Formula	Space group	Case	Method	Remark	Result
Co1 Fe1 Si4	C2/m, monoclinic	(001)-oriented surface, 19.3 Å slab	PBEsol	doubtful	mean nearest-neighbor separation 2.283 Å; extent of the slab's atomic coordinates along the surface normal 18.41 Å; separation of the closest pair of atoms 2.250 Å
Ni1 Sn2 Zn1	P-3m1, trigonal	(10-10)-oriented surface, 3.7 Å slab	PBE	-	mean nearest-neighbor separation 2.561 Å; extent of the slab's atomic coordinates along the surface normal 1.951 Å; separation of the closest pair of atoms 2.536 Å
Ga2 In1 N3	Cmc21, orthorhombic	(100)-oriented surface, 10.0 Å slab	PBE	-	mean nearest-neighbor separation 1.954 Å; extent of the slab's atomic coordinates along the surface normal 8.601 Å; separation of the closest pair of atoms 1.852 Å
RuMo	R-3m	(11-20) surface, 5.5 Å film	PBE	-	mean nearest-neighbor separation 2.595 Å; extent of the slab's atomic coordinates along the surface normal 3.738 Å; separation of the closest pair of atoms 2.584 Å
iron rhodium (FeRh)	-	(110)-cut slab, thickness of about 10 Å, with substitution of the outermost Fe by Zr	PBEsol	-	mean nearest-neighbor separation 2.569 Å; distance between the outermost atomic planes 9.123 Å; distance from a substituted site to the nearest host atom in the film 2.610 Å
Al1 As1 Ni2	Pmn21, orthorhombic	(100)-oriented surface, 5.3 Å slab	PBE	-	mean nearest-neighbor separation 2.356 Å; extent of the slab's atomic coordinates along the surface normal 3.790 Å; separation of the closest pair of atoms 2.328 Å
NbAs2	C2/m	(010) surface, 5.1 Å film	PBE	-	mean nearest-neighbor separation 2.602 Å; extent of the slab's atomic coordinates along the surface normal 3.601 Å; separation of the closest pair of atoms 2.533 Å
B4 Nb2 Sc1 V1	Amm2, orthorhombic	(010)-oriented surface, 8.3 Å slab	PBE	-	mean nearest-neighbor separation 2.045 Å; extent of the slab's atomic coordinates along the surface normal 7.042 Å; separation of the closest pair of atoms 1.735 Å
SnGeSb4Te8	C2/m	sheet, 2 layers	rev-vdW-DF2	-	mean nearest-neighbor separation 3.023 Å; distance between the outermost atomic planes 24.80 Å; avg. interlayer spacing 13.77 Å
LiGa3	Pm-3m	(111) surface, 9.3 Å film	PBEsol	-	mean nearest-neighbor separation 2.790 Å; extent of the slab's atomic coordinates along the surface normal 7.370 Å; separation of the closest pair of atoms 2.780 Å
B1 zinc(II) oxide	-	(110)-oriented surface, 6.0 Å slab	PBEsol	-	mean nearest-neighbor separation 2.003 Å; extent of the slab's atomic coordinates along the surface normal 4.433 Å; separation of the closest pair of atoms 2.000 Å
EuZn2PAs	P3m1	(11-20) surface, 4.1 Å film	PBEsol	-	mean nearest-neighbor separation 2.489 Å; extent of the slab's atomic coordinates along the surface normal 2.508 Å; separation of the closest pair of atoms 2.342 Å
Cl4 Mg1 Zn1	C2/m, monoclinic	2D sheet, 2 monolayers	PBE+D3(BJ)	-	mean nearest-neighbor separation 2.480 Å; distance between the outermost atomic planes 8.666 Å; avg. interlayer spacing 5.891 Å
Ge2 Hf1 Ti1	Amm2, orthorhombic	(010)-oriented surface, 7.6 Å slab	PBEsol	-	mean nearest-neighbor separation 2.668 Å; extent of the slab's atomic coordinates along the surface normal 5.984 Å; separation of the closest pair of atoms 2.607 Å
HfZrS4	P2/m	sheet, 2 layers	PBE+D3(BJ)	-	mean nearest-neighbor separation 2.545 Å; distance between the outermost atomic planes 8.688 Å; avg. interlayer spacing 5.768 Å
Sb2Te3	R-3m	sheet, 2 layers	PBE+D3(BJ)	-	mean nearest-neighbor separation 3.028 Å; distance between the outermost atomic planes 17.40 Å; avg. interlayer spacing 10.02 Å
Be4 Cd1 S3 Se2	R3m, rhombohedral	(11-20)-oriented surface, 7.2 Å slab	r²SCAN	-	mean nearest-neighbor separation 2.119 Å; extent of the slab's atomic coordinates along the surface normal 6.675 Å; separation of the closest pair of atoms 2.008 Å
Ge2 Hf1 Pt1	Pmn21, orthorhombic	(100)-oriented surface, 3.9 Å slab	PBE	-	mean nearest-neighbor separation 2.557 Å; extent of the slab's atomic coordinates along the surface normal 2.212 Å; separation of the closest pair of atoms 2.486 Å
Hg1 K1 Sb1	P63/mmc, hexagonal	(11-20)-oriented surface, 9.6 Å slab	PBEsol	-	mean nearest-neighbor separation 2.936 Å; extent of the slab's atomic coordinates along the surface normal 7.760 Å; separation of the closest pair of atoms 2.650 Å
HZO (HfZrO4)	I41/a, tetragonal	(110)-oriented surface, 7.2 Å slab	PBE	-	mean nearest-neighbor separation 2.020 Å; extent of the slab's atomic coordinates along the surface normal 5.686 Å; separation of the closest pair of atoms 2.002 Å
Br1 Cl3 Mg2	P-6m2, hexagonal	(11-20)-oriented surface, 6.5 Å slab	PBEsol	-	mean nearest-neighbor separation 2.415 Å; extent of the slab's atomic coordinates along the surface normal 5.696 Å; separation of the closest pair of atoms 2.314 Å
Mo3 Nb1 O8	-	2D sheet	PBEsol	-	mean nearest-neighbor separation 2.025 Å; distance between the outermost atomic planes 2.398 Å; lattice parameter a 5.683 Å; mean interatomic distance between molybdenum and its 6 nearest neighbouring atoms 2.024 Å; mean interatomic distance between niobium and its 6 nearest neighbouring atoms 2.053 Å
Cd1 Hg4 Se5	I-4m2, tetragonal	(100)-oriented surface, 6.6 Å slab	PBE	-	mean nearest-neighbor separation 2.650 Å; extent of the slab's atomic coordinates along the surface normal 4.792 Å; separation of the closest pair of atoms 2.623 Å
chalcopyrite AgGaS2	I-42d	(110) surface, 6.0 Å film	PBEsol	-	mean nearest-neighbor separation 2.299 Å; extent of the slab's atomic coordinates along the surface normal 4.783 Å; separation of the closest pair of atoms 2.200 Å